| Compound | Case | Theory | Remark | Gibbs energy change at 25 °C on going from the structure at the foot of the ωB97M-V barrier to the one at its top [kJ mol⁻¹] |
|---|---|---|---|---|
| the aqueous cleavage of the Y-O bond of Y(OH)2(H2O)-OY(OH)2(H2O) (a cluster model of Y2O3) by HF2⁻ | 3 further explicit waters, etchant at 1 mol/L, a path on which the metal first binds the new group | B3LYP-D4/C-PCM | this method missed its lab check; the metal has fewer neighbors than in many solids, so may react far more easily than its film; the metal may hold too few waters; ωB97M-V's barriers on metals are below measured ones; forms with a further bridge, which can be much lower, were left out | 38.4 |